Relaxed structures from a DFT study of interstitial O at the perfect basal screw dislocation in GaN (P63mc)

They can include metastable forms and reference structures, such as a clean host or a free molecule. Learned potentials proposed many of the starting structures, and made any amorphous part.

The defect in the dipole's cell (Ga288N288O, charge +1, net moment 1 μB), relaxed in r2SCAN:
577
Lattice="16.6421 -15.5336 1.5917 16.5744 15.5336 -1.592 0 0 12.7345" pbc="T T T"
N 23.276 7.433 -0.665
Ga 23.294 5.481 -0.553
Ga 10.364 8.083 -0.636
N 12.206 7.454 -0.478
Ga 21.436 8.086 -0.492
N 21.438 10.037 -0.486
Ga 12.213 10.661 -0.508
N 21.455 4.865 -0.353
Ga 12.219 5.502 -0.413
N 17.739 7.452 -0.392
Ga 15.898 8.088 -0.394
N 15.9 10.039 -0.409
Ga 17.74 10.676 -0.397
N 15.908 4.862 -0.296
Ga 17.742 5.503 -0.296
N 17.735 12.627 -0.331
Ga 15.896 13.26 -0.318
N 12.201 2.264 -0.171
N 17.727 2.267 -0.09
Ga 15.891 2.913 -0.119
Ga 21.449 2.919 -0.132
Ga 17.75 0.319 0.143
N 26.148 2.25 0.06
Ga 29.825 2.912 0.1
N 15.922 -0.32 0.156
N 21.447 -0.33 0.241
Ga 12.234 0.318 0.192
N 3.867 2.271 0.197
N 17.763 -2.907 0.336
Ga 15.924 -2.269 0.31
Ga 23.26 0.33 0.332
N 12.243 -2.916 0.396
Ga 21.453 -2.283 0.427
N 10.424 -0.325 0.384
Ga 10.41 -2.268 0.538
Ga 23.304 -4.864 0.644
N 23.292 -2.907 0.613
Ga 7.611 2.902 0.556
N 7.615 4.852 0.605
Ga 26.097 5.513 0.616
N 10.407 -5.495 0.656
N 27.008 -5.493 0.919
Ga 6.701 -4.849 0.949
N 9.43 7.446 0.942
Ga 24.207 8.08 0.9
N 6.69 -2.897 0.969
Ga 27.021 -2.31 0.979
Ga 24.533 2.908 0.997
N 24.281 4.839 1.02
Ga 9.444 5.491 0.962
N 27.049 -0.365 1.053
N 20.501 7.447 1.114
Ga 13.133 8.088 1.122
N 13.134 10.04 1.097
Ga 20.506 10.675 1.119
N 28.856 -2.924 1.164
Ga 4.854 -2.273 1.173
N 9.392 2.249 1.248
N 13.147 4.861 1.204
Ga 20.502 5.501 1.227
N 14.973 7.453 1.198
Ga 18.662 8.09 1.191
N 18.665 10.04 1.187
Ga 14.975 10.672 1.182
Ga 6.645 0.348 1.312
Ga 28.871 0.283 1.33
N 18.669 4.86 1.305
Ga 14.981 5.503 1.278
N 14.968 12.624 1.258
Ga 18.66 13.264 1.268
N 4.838 -0.323 1.382
N 32.534 -0.322 1.426
Ga 13.132 2.913 1.41
Ga 1.151 0.323 1.462
N 14.965 2.269 1.484
N 20.479 2.252 1.476
Ga 18.639 2.91 1.479
Ga 27.187 2.91 1.613
N 15.055 -13.273 1.675
Ga 18.689 -12.616 1.733
Ga 14.993 0.32 1.729
N 28.93 2.227 1.681
N 13.169 -0.323 1.799
N 18.678 -0.324 1.761
Ga 20.505 0.307 1.79
Ga 4.799 2.923 1.829
N 18.704 -10.665 1.897
Ga 15.038 -10.028 1.899
N 15.004 -2.909 1.916
Ga 18.682 -2.276 1.921
N 13.205 -10.679 1.955
Ga 20.54 -10.025 1.989
N 15.016 -8.08 1.984
Ga 18.697 -7.443 2.003
N 18.694 -5.493 2.001
Ga 15.009 -4.857 1.995
N 20.523 -2.913 2.018
Ga 13.166 -2.271 1.962
Ga 9.442 0.32 1.966
N 6.592 2.24 2.018
N 20.536 -8.076 2.09
Ga 13.179 -7.44 2.052
N 13.172 -5.496 2.076
Ga 20.534 -4.866 2.072
N 24.199 -0.326 2.058
N 9.478 -8.086 2.231
N 9.461 -2.91 2.171
Ga 24.207 -2.293 2.22
N 27.038 4.8 2.152
Ga 6.666 5.487 2.186
Ga 24.235 -7.451 2.295
N 24.237 -5.49 2.264
Ga 9.473 -4.859 2.264
N 7.636 -5.502 2.518
Ga 26.075 -4.854 2.496
Ga 7.639 -2.258 2.549
N 23.265 7.418 2.508
Ga 10.364 8.086 2.546
N 26.056 -2.885 2.555
Ga 26.023 0.174 2.571
N 10.39 4.853 2.595
Ga 23.266 5.464 2.61
N 25.733 2.174 2.651
N 12.204 7.455 2.705
Ga 21.432 8.086 2.686
N 21.437 10.036 2.696
Ga 12.201 10.679 2.677
N 3.922 -2.907 2.764
Ga 29.773 -2.278 2.788
N 7.684 -0.315 2.756
Ga 10.378 2.909 2.836
N 21.426 4.838 2.827
Ga 12.219 5.502 2.77
N 17.737 7.453 2.79
Ga 15.896 8.091 2.789
N 15.899 10.041 2.773
Ga 17.739 10.677 2.785
N 29.767 -0.326 2.937
N 15.903 4.863 2.886
Ga 17.737 5.505 2.886
N 17.733 12.628 2.85
Ga 15.895 13.264 2.863
N 2.078 -0.32 3.028
Ga 3.904 0.336 3.02
Ga 31.603 0.317 3.03
N 12.203 2.263 3.011
N 17.716 2.269 3.092
Ga 15.882 2.913 3.062
Ga 21.264 2.915 3.074
O 22.981 2.135 3.207
N 17.767 -13.265 3.303
Ga 15.942 -12.623 3.302
N 15.918 -0.32 3.339
Ga 17.745 0.32 3.326
Ga 29.758 2.922 3.335
N 21.409 -0.346 3.445
Ga 12.235 0.318 3.374
N 3.866 2.271 3.38
N 15.947 -10.674 3.48
Ga 17.784 -10.028 3.496
N 17.761 -2.908 3.52
Ga 15.922 -2.27 3.493
N 21.468 -10.659 3.582
Ga 12.283 -10.027 3.58
N 12.247 -8.085 3.65
N 17.774 -8.079 3.587
Ga 15.937 -7.442 3.577
N 15.932 -5.494 3.587
Ga 17.77 -4.859 3.585
N 12.241 -2.919 3.579
Ga 21.43 -2.296 3.622
N 10.425 -0.326 3.567
Ga 23.227 0.24 3.6
Ga 21.465 -7.447 3.697
N 21.465 -5.492 3.683
Ga 12.243 -4.863 3.673
Ga 10.409 -2.269 3.721
Ga 7.613 2.902 3.738
Ga 10.405 -7.455 3.817
N 10.404 -5.507 3.843
Ga 23.302 -4.858 3.839
N 23.284 -2.895 3.819
N 7.617 4.853 3.788
Ga 26.033 5.442 3.81
N 23.303 -8.089 3.866
N 25.661 2.464 3.961
N 27.005 -5.49 4.101
Ga 6.701 -4.853 4.13
Ga 9.445 5.491 4.145
N 9.431 7.446 4.125
Ga 24.198 8.07 4.078
N 6.69 -2.9 4.15
Ga 26.997 -2.239 4.189
N 24.154 4.863 4.23
N 26.962 -0.247 4.262
N 20.5 7.455 4.296
Ga 13.133 8.091 4.302
N 13.133 10.044 4.272
Ga 20.503 10.679 4.3
N 28.827 -2.897 4.352
Ga 4.855 -2.273 4.355
N 9.394 2.248 4.431
N 13.147 4.861 4.387
Ga 20.49 5.514 4.419
N 14.973 7.455 4.38
Ga 18.657 8.093 4.373
N 18.664 10.042 4.369
Ga 14.973 10.677 4.363
N 14.965 12.629 4.437
Ga 18.66 13.265 4.448
Ga 6.646 0.348 4.494
Ga 28.811 0.332 4.522
N 18.656 4.867 4.489
Ga 14.979 5.504 4.462
N 4.84 -0.323 4.563
N 32.533 -0.32 4.603
Ga 1.15 0.324 4.642
Ga 13.13 2.913 4.594
Ga 23.935 2.967 4.592
N 14.963 2.27 4.67
N 20.406 2.265 4.698
Ga 18.592 2.919 4.685
N 15.006 -13.267 4.878
Ga 18.689 -12.615 4.917
Ga 14.99 0.32 4.913
N 28.774 2.282 4.9
N 13.168 -0.324 4.982
N 18.658 -0.326 4.95
Ga 20.476 0.32 4.99
Ga 4.801 2.923 5.011
N 18.704 -10.665 5.081
Ga 15.031 -10.028 5.086
N 15.003 -2.91 5.099
Ga 13.164 -2.272 5.145
Ga 18.674 -2.276 5.11
Ga 9.443 0.32 5.149
N 13.192 -10.672 5.152
Ga 20.54 -10.024 5.173
N 15.012 -8.081 5.167
Ga 13.176 -7.439 5.234
Ga 18.696 -7.443 5.187
N 18.692 -5.494 5.186
Ga 15.008 -4.857 5.178
N 20.513 -2.914 5.215
N 6.594 2.239 5.2
N 20.535 -8.075 5.274
N 13.171 -5.496 5.257
Ga 20.531 -4.866 5.261
N 24.243 -0.3 5.259
Ga 27.01 2.995 5.256
N 9.458 -8.129 5.41
N 24.24 -5.49 5.448
Ga 9.469 -4.859 5.445
N 9.46 -2.911 5.353
Ga 24.23 -2.265 5.424
N 27.001 4.909 5.388
Ga 6.667 5.487 5.369
Ga 24.237 -7.45 5.479
N 7.633 -5.508 5.698
Ga 26.077 -4.849 5.678
N 26.063 -2.885 5.745
Ga 7.639 -2.258 5.731
N 23.259 7.464 5.711
Ga 10.365 8.086 5.729
N 10.391 4.852 5.778
Ga 23.237 5.535 5.845
N 3.922 -2.905 5.945
N 7.684 -0.314 5.938
Ga 26.021 0.361 5.922
N 12.206 7.455 5.887
Ga 21.419 8.102 5.875
N 21.431 10.048 5.879
Ga 12.208 10.673 5.859
Ga 29.771 -2.263 5.966
Ga 10.378 2.908 6.02
N 21.411 4.874 6.016
Ga 12.22 5.502 5.953
N 17.737 7.458 5.975
Ga 15.896 8.092 5.972
N 15.899 10.042 5.954
Ga 17.739 10.679 5.968
N 17.735 12.629 6.032
Ga 15.897 13.264 6.043
N 29.762 -0.308 6.098
N 15.901 4.864 6.071
Ga 17.733 5.511 6.075
N 2.08 -0.319 6.207
Ga 3.906 0.335 6.201
Ga 31.602 0.319 6.204
N 23.098 2.246 6.181
N 12.203 2.263 6.196
N 17.697 2.27 6.295
Ga 15.871 2.915 6.255
Ga 21.312 2.93 6.261
N 17.764 -13.263 6.483
Ga 15.939 -12.619 6.481
N 15.911 -0.321 6.526
Ga 17.735 0.322 6.517
Ga 29.761 2.922 6.509
N 21.418 -0.33 6.622
Ga 12.235 0.318 6.558
N 3.868 2.27 6.56
N 15.947 -10.671 6.662
Ga 17.783 -10.027 6.679
N 17.757 -2.908 6.708
Ga 15.918 -2.27 6.679
N 10.425 -0.325 6.75
Ga 23.224 0.328 6.744
N 25.964 2.271 6.745
N 21.469 -10.659 6.765
Ga 12.27 -10.007 6.767
N 12.243 -8.069 6.832
N 17.773 -8.078 6.771
Ga 15.935 -7.441 6.76
N 15.93 -5.493 6.771
Ga 17.768 -4.858 6.77
N 12.241 -2.92 6.762
Ga 21.442 -2.282 6.805
Ga 21.466 -7.447 6.881
N 21.466 -5.493 6.867
Ga 12.24 -4.865 6.855
Ga 10.409 -2.268 6.903
Ga 7.614 2.901 6.921
N 23.304 -8.091 7.048
Ga 10.394 -7.458 6.988
N 10.4 -5.507 7.02
Ga 23.303 -4.856 7.021
N 23.287 -2.896 7
N 7.617 4.851 6.971
Ga 26.04 5.525 7.022
N 27.009 -5.492 7.281
Ga 6.699 -4.851 7.311
N 6.69 -2.898 7.332
Ga 9.445 5.489 7.328
N 9.432 7.444 7.307
Ga 24.198 8.105 7.278
Ga 27.015 -2.262 7.378
N 24.218 4.866 7.404
N 28.847 -2.909 7.533
Ga 4.854 -2.273 7.538
N 27.025 -0.312 7.481
N 20.497 7.463 7.485
Ga 13.135 8.087 7.486
N 13.138 10.037 7.456
Ga 14.977 10.673 7.547
Ga 20.503 10.682 7.488
N 9.394 2.248 7.614
Ga 24.207 2.916 7.57
N 13.147 4.861 7.571
Ga 14.98 5.504 7.649
Ga 20.488 5.52 7.611
N 14.975 7.454 7.565
Ga 18.656 8.097 7.561
N 18.663 10.045 7.553
N 14.977 12.623 7.621
Ga 18.66 13.265 7.632
N 4.839 -0.323 7.746
Ga 6.646 0.347 7.677
Ga 28.846 0.321 7.714
N 18.658 4.869 7.676
N 32.537 -0.319 7.777
Ga 1.154 0.324 7.82
Ga 13.129 2.913 7.782
N 14.96 2.271 7.862
N 20.431 2.268 7.874
Ga 18.614 2.92 7.868
N 15.005 -13.265 8.05
Ga 18.692 -12.614 8.095
N 18.666 -0.323 8.132
Ga 14.988 0.321 8.101
N 28.826 2.269 8.082
N 13.166 -0.323 8.167
Ga 20.485 0.326 8.171
Ga 4.802 2.923 8.193
N 13.19 -10.669 8.326
N 18.706 -10.664 8.262
Ga 15.028 -10.026 8.266
N 15.002 -2.908 8.285
Ga 13.163 -2.271 8.328
Ga 18.679 -2.273 8.292
Ga 9.443 0.319 8.332
Ga 27.011 2.931 8.274
Ga 20.541 -10.024 8.355
N 15.01 -8.078 8.35
Ga 13.173 -7.436 8.419
Ga 18.697 -7.441 8.369
N 13.169 -5.493 8.442
N 18.694 -5.491 8.368
Ga 15.007 -4.856 8.362
Ga 20.533 -4.861 8.443
N 20.519 -2.909 8.395
N 24.273 -0.308 8.409
N 6.594 2.239 8.383
N 20.536 -8.075 8.457
N 9.462 -2.906 8.536
N 27.014 4.869 8.543
N 9.457 -8.07 8.607
N 24.24 -5.495 8.629
Ga 9.472 -4.854 8.627
Ga 24.24 -2.263 8.596
Ga 6.667 5.485 8.552
Ga 24.236 -7.453 8.661
N 7.631 -5.483 8.887
Ga 26.078 -4.859 8.861
N 26.068 -2.904 8.929
Ga 7.638 -2.257 8.914
N 23.267 7.448 8.891
Ga 10.366 8.079 8.912
N 10.39 4.851 8.962
Ga 23.269 5.5 9.008
Ga 12.212 10.664 9.042
N 3.923 -2.903 9.13
Ga 29.784 -2.275 9.148
N 7.684 -0.314 9.122
Ga 26.059 0.332 9.083
Ga 12.22 5.5 9.138
N 12.207 7.451 9.071
Ga 21.429 8.096 9.061
N 15.901 10.039 9.139
N 21.434 10.045 9.065
Ga 10.376 2.908 9.205
N 21.435 4.871 9.194
N 17.739 7.456 9.161
Ga 15.898 8.09 9.157
Ga 17.741 10.678 9.154
N 17.739 12.627 9.217
Ga 15.902 13.26 9.229
N 29.794 -0.324 9.283
N 23.195 2.239 9.255
N 15.906 4.863 9.256
Ga 17.74 5.507 9.262
N 2.08 -0.319 9.39
Ga 3.906 0.336 9.384
Ga 31.623 0.318 9.387
N 12.201 2.264 9.382
Ga 15.885 2.914 9.441
Ga 21.397 2.922 9.405
N 17.718 2.272 9.481
N 17.771 -13.263 9.661
Ga 15.949 -12.617 9.653
N 15.918 -0.319 9.709
Ga 12.234 0.318 9.743
Ga 17.744 0.323 9.701
N 3.87 2.271 9.743
Ga 29.799 2.92 9.666
N 15.951 -10.669 9.839
N 21.442 -0.325 9.796
N 26.011 2.256 9.808
N 21.468 -10.66 9.948
Ga 12.269 -10.017 9.947
Ga 17.786 -10.026 9.859
Ga 15.937 -7.439 9.941
N 12.242 -2.914 9.947
N 17.76 -2.906 9.89
Ga 15.921 -2.269 9.862
N 10.424 -0.324 9.935
Ga 23.255 0.333 9.886
N 12.244 -8.072 10.017
N 17.774 -8.077 9.953
N 15.932 -5.491 9.954
N 21.468 -5.493 10.048
Ga 12.245 -4.857 10.04
Ga 17.77 -4.856 9.952
Ga 21.453 -2.278 9.983
Ga 21.467 -7.447 10.063
Ga 10.409 -2.266 10.088
Ga 7.611 2.901 10.106
N 23.304 -8.094 10.231
Ga 10.406 -7.433 10.178
N 10.405 -5.489 10.207
Ga 23.306 -4.856 10.199
N 23.294 -2.897 10.175
N 7.616 4.852 10.155
Ga 26.067 5.517 10.177
N 27.013 -5.501 10.464
Ga 6.698 -4.842 10.501
N 6.689 -2.891 10.519
Ga 9.445 5.489 10.513
N 9.432 7.444 10.492
Ga 24.204 8.094 10.455
Ga 27.024 -2.278 10.55
N 27.055 -0.331 10.646
N 24.248 4.85 10.579
N 13.139 10.034 10.642
N 28.856 -2.92 10.715
Ga 4.853 -2.271 10.724
Ga 24.275 2.905 10.662
N 14.976 7.452 10.749
N 20.504 7.454 10.669
Ga 13.135 8.084 10.67
Ga 18.663 8.092 10.745
N 18.665 10.041 10.739
Ga 14.979 10.67 10.732
Ga 20.505 10.678 10.673
N 9.392 2.249 10.799
N 13.148 4.86 10.756
Ga 14.981 5.502 10.832
Ga 20.51 5.508 10.79
N 14.98 12.62 10.806
Ga 18.66 13.264 10.819
N 4.836 -0.321 10.932
Ga 6.645 0.348 10.862
Ga 28.873 0.31 10.885
N 18.675 4.865 10.859
N 32.546 -0.323 10.965
Ga 1.159 0.323 11.007
N 14.963 2.27 11.042
N 20.498 2.274 11.046
Ga 13.131 2.913 10.964
Ga 18.66 2.915 11.043
N 15.039 -13.268 11.226
N 28.889 2.258 11.233
Ga 18.695 -12.614 11.277
N 18.683 -0.319 11.312
Ga 14.991 0.321 11.283
Ga 20.508 0.33 11.345
Ga 27.094 2.945 11.304
N 18.706 -10.664 11.445
Ga 15.037 -10.024 11.446
N 13.169 -0.322 11.351
Ga 4.799 2.923 11.378
N 13.205 -10.669 11.502
Ga 20.542 -10.025 11.538
N 15.016 -8.077 11.533
Ga 15.01 -4.855 11.545
N 15.004 -2.908 11.468
Ga 13.165 -2.269 11.513
Ga 18.685 -2.271 11.472
Ga 9.442 0.32 11.517
N 20.536 -8.076 11.639
Ga 13.18 -7.436 11.599
Ga 18.698 -7.441 11.552
N 13.172 -5.492 11.625
N 18.695 -5.492 11.551
Ga 20.535 -4.862 11.624
N 20.524 -2.909 11.572
N 24.286 -0.309 11.587
N 6.592 2.24 11.568
N 9.46 -2.904 11.721
N 27.043 4.871 11.698
Ga 6.666 5.486 11.737
N 9.468 -8.074 11.784
Ga 24.236 -7.457 11.843
N 24.239 -5.501 11.81
Ga 9.472 -4.851 11.814
Ga 24.245 -2.265 11.769
Ga 26.076 -4.87 12.039
N 7.634 -5.49 12.07
N 26.067 -2.918 12.099
Ga 7.638 -2.255 12.101
N 10.39 4.852 12.146
Ga 26.089 0.328 12.205
N 3.923 -2.905 12.316
Ga 29.787 -2.285 12.33
N 7.683 -0.312 12.308
Ga 10.377 2.909 12.388
N 29.8 -0.334 12.468
N 23.255 2.236 12.502
N 2.078 -0.32 12.58
Ga 3.904 0.336 12.572
Ga 31.629 0.312 12.572
N 17.781 -13.265 12.846
Ga 15.962 -12.619 12.835
N 15.953 -10.67 13.024
Ga 17.787 -10.026 13.044
N 21.467 -10.66 13.133
Ga 12.291 -10.014 13.122
N 17.776 -8.077 13.137
Ga 15.938 -7.44 13.126
N 15.933 -5.492 13.138
Ga 17.771 -4.857 13.135
N 12.255 -8.071 13.199
Ga 21.466 -7.45 13.246
N 21.466 -5.496 13.23
Ga 12.246 -4.86 13.224
N 23.304 -8.092 13.417
Ga 10.413 -7.44 13.358
